With DFT-PBEsol, we obtain for the (112̄0) face of trigonal Be₂BiI (P3m1) (film 10.3 angstroms in thickness) (remark: doubtful: the cells may differ in a second way, such as a distortion that only some of them made, so their differences needn't come from the stated change) a specific surface energy of 0.01 J/m^2.
Calculations on the (010) face of orthorhombic ZrTi₇N₄ (Amm2) (film 7.0 angstroms in thickness) with revPBE (remark: doubtful: it includes the strain energy of another functional's geometry) yield a specific surface energy of 2.29 J/m^2.
With DFT (LDA), we obtain for the (100) face of orthorhombic TaVN₂ (Imm2) (film 8.5 angstroms in thickness) (remark: doubtful: it includes the strain energy of another functional's geometry) a specific surface energy of 3.64 J/m^2.
Calculations on the (101̄0) face of hexagonal Sc₂Al (P6₃/mmc) (film 16.8 angstroms in thickness) with DFT-PBEsol yield a specific surface energy of 1.56 J/m^2.
With DFT-PBE, we obtain for the (11-20) surface of NiCuAl (P3m1) (5.4 Å film) a specific surface energy of 1.42 J/m^2.
With DFT-PBE, we obtain for the (001) surface of rock-salt InN (Fm-3m) (11.6 Å film) (remark: doubtful: it includes the strain energy of another functional's geometry) a specific surface energy of 0.77 J/m^2.
Calculations on the (010) face of orthorhombic copper dialuminide (CuAl₂) (Cmmm) (film 11.6 angstroms in thickness) with EAM (force field) yield a specific surface energy of 1.30 J/m^2.
With PET-OMat-S (machine-learned potential), we obtain for the (100) surface of RuNiGeSi (P21) (4.7 Å film) a specific surface energy of 1.44 J/m^2.
With MACE-MPA-0 (machine-learned potential), we obtain for the (110) surface of LiSi2N3 (Cmc21) (13.8 Å film) a specific surface energy of 1.78 J/m^2.
Calculations on the (010) face of orthorhombic TiCoSi (Pnma) (film 3.7 angstroms in thickness) with DFT-PBE (remark: doubtful: it includes the strain energy of another functional's geometry) yield a specific surface energy of 2.27 J/m^2.
With DFT-PBEsol, we obtain for the (100) face of tetragonal Sr₂ZrTiO₆ (I4/m) (film 5.6 angstroms in thickness) a specific surface energy of 1.00 J/m^2.
With RPBE, we obtain for the (0001) face of hexagonal Ti₃Sn (film 9.4 angstroms in thickness) (remark: doubtful: it includes the strain energy of another functional's geometry) a specific surface energy of 1.45 J/m^2.
Calculations on the (010) face of orthorhombic GeSiO₄ (Cmmm) (film 12.4 angstroms in thickness) with rigid-ion Morse (force field) yield a specific surface energy of 1.85 J/m^2.
With DFT-r2SCAN, we obtain for the (112̄0) face of rhombohedral CdGa₄As₄S (R3m) (film 8.0 angstroms in thickness) a specific surface energy of 0.64 J/m^2.
With DFT-r2SCAN, we obtain for the (112̄0) face of hexagonal AlZr (P6̄m2) (film 9.2 angstroms in thickness) (remark: doubtful: it includes the strain energy of another functional's geometry) a specific surface energy of 1.26 J/m^2.
Calculations on the (110) face of orthorhombic HfSnS₄ (Imma) (film 7.7 angstroms in thickness) with PET-OMAD-S (machine-learned potential) yield a specific surface energy of 0.46 J/m^2.